* GaAlN2 (space group P3m1), -2% biaxial strain in the (0001) plane: PBE atomic volume 10.9 A^3/atom
* HfSiC2 (space group P63mc), +0.5% biaxial strain in the (0001) plane: LDA atomic volume 12.8 A^3/atom
* hexagonal SiC (space group P-6m2): PBE elastic constant C33 514.9 GPa, elastic constant C44 105.8 GPa, Poisson's ratio ν_H in the Hill approximation 0.177, polycrystalline longitudinal sound velocity 11.57 km/s, shear sound speed (polycrystalline) 7.250 km/s, θ_D from the mean sound velocity 1066 K; vs observed: SiC (3C, F-43m): Debye temperature = 1200 K; SiC (6H, P63mc): Poisson's ratio = 0.17; SiC (phase not stated): longitudinal speed of sound = 12000 m/s (ceramic, sintered, typical value), transverse speed of sound = 7.49 km/s
* cubic Mg2TlAl (space group F-43m): MS2 electronic DOS in a window of about ±0.2 eV centered on the Fermi energy 0.417 states/eV per atom
* orthorhombic MgSiN2: PET-OMat-S (machine-learned potential) atomic volume 10.9 A^3/atom
* K2CdF2Cl2 (space group P4/mmm): rev-vdW-DF2 atomic volume 25.7 A^3/atom
* orthorhombic CdSn2O5 (space group Cmcm), fixed ZnSn2O5 cell: PBE (remark: doubtful) directionally averaged hole effective mass (harmonic mean) 1.244 m0
* rhombohedral SnSi3Ge4 (space group R3m), biaxial ε_∥ = -3.6%, (10-10) plane: SevenNet-0 (machine-learned potential) atomic volume 22.7 A^3/atom
* Cu2MnGaTe4 (space group I-4), +0.8% biaxial strain in the (001) plane: PBEsol out-of-plane strain ε_⊥ for the (001) orientation -1.150 %
* cubic SnGe7 (space group P-43m): PBE theoretical density 5.119 g/cm³, mean nearest-neighbour (NN) spacing 2.534 Å, unit cell dimension a 5.881 Å, mean distance between the tin site and the 4 closest atoms 2.628 Å
* orthorhombic In3N2Sb (space group Imm2): MACE-MPA-0 (machine-learned potential) atomic volume 20.6 A^3/atom
* rhombohedral RuCo2PtSi8 (space group R3m), biaxial ε_∥ = -1%, (0001) plane: SevenNet-0 (machine-learned potential) E(ε) − E(0) 0.785 meV atom⁻¹, average of the two in-plane principal stresses (tension taken as positive) -0.924 GPa
* trigonal SbTaAs2I2 (space group P3m1), at 4 GPa: PBE+D3(BJ) unit cell dimension a 3.604 Å, unit-cell edge length c 13.04 Å, theoretical density 8.001 g/cm³, mean nearest-neighbour (NN) spacing 2.752 Å, mean first-shell distance at the I site 3.340 Å
* rhombohedral Sn2SSe (space group R-3m), -1.5% biaxial strain in (11-20), no Poisson relaxation: PBE theoretical E_g 0.00 eV
* monoclinic Hf2Nb2Mo2C5 (space group Cm), biaxial ε_∥ = -0.8%, (001) plane: r2SCAN longest Nb bond length in the first coordination shell 2.287 Å, out-of-plane strain ε_⊥ for the (001) orientation 0.495 %
* hexagonal Be2TaVC2 (space group P-6m2): MACE-MPA-0 (machine-learned potential) (remark: without LO-TO splitting) ω_max(Γ) 787 cm⁻¹
* monoclinic MgCd4S3Se2 (space group Cm): SevenNet-0 (machine-learned potential) bulk modulus K 64 GPa
* trigonal MgZnTe2 (space group P3m1): PBEsol theoretical density 4.677 g/cm³, mean nearest-neighbour (NN) spacing 2.672 Å, unit cell dimension a 4.400 Å, unit-cell edge length c 7.303 Å, mean distance between the magnesium site and the 4 closest atoms 2.757 Å
* rhombohedral Ga2TeSe (space group R3m): LDA elastic constant C33 37.13 GPa, elastic constant C44 13.46 GPa, Poisson's ratio ν_H in the Hill approximation 0.245
* tetragonal GaAlP2 (space group P-4m2): LDA directionally averaged hole effective mass (harmonic mean) 0.254 m0
* Sn2ZrS6 (space group P-3m1): PBE+D3(BJ) static dielectric constant 22.1
* trigonal TiO2 (space group P3121), +1% uniaxial strain parallel to [11-20]: PBE+U theoretical minimum vertical band gap 3.977 eV; vs observed: unstrained TiO2 (anatase, I41/amd): smallest direct gap = 3.5 eV
* TlFeHfF7 (space group Cmcm): r2SCAN maximum local spin moment 3.730 μB
* rhombohedral YSc2GaN4 (space group R3m): PET-MAD-S 1.6+D3(BJ) (machine-learned potential) atomic volume 11.5 A^3/atom